First-principles data

| Formula | System | Functional | Remark | Result |
|---|---|---|---|---|
| slab model of the orthorhombic Pca21 HfO2 (011) surface (free-standing, 8 cation layers) | bulk P along [001], NH3 surface density of 3 per 37 Å² on each of the two faces | r²SCAN on r²SCAN+rVV10 geometries | not checked against measurements; some molecules are loosely bound and turn easily; sensitive to the arrangement of H | vacuum level difference between the polar faces (positive minus negative) -1.17 eV |
| a free-standing (111) film of 3 cation layers cut from polar orthorhombic (Pca21) ZrO2 | polar axis c, with 4 H2O taken up on each face per 46 Å² cell | r²SCAN+rVV10 | not checked against measurements; some molecules are loosely bound and turn easily; sensitive to the arrangement of H | vacuum level difference between the polar faces (positive minus negative) -0.50 eV; Δ(E_vac − E_VBM) relative to the bare film (bulk VBM, mean of the two faces) -1.47 eV |
| slab model of the orthorhombic Pca21 Hf0.5Zr0.5O2 (001) surface (free-standing, 6 cation layers) | 3 H2O adsorbed per side and 1 H⁺ moved to the negative side from the positive side for every 26 Å², alternately stacked Hf and Zr planes, polar direction parallel to c | r²SCAN+rVV10 | not checked against measurements; some molecules are loosely bound and turn easily; sensitive to the arrangement of H | vacuum level difference between the polar faces (positive minus negative) 0.93 eV |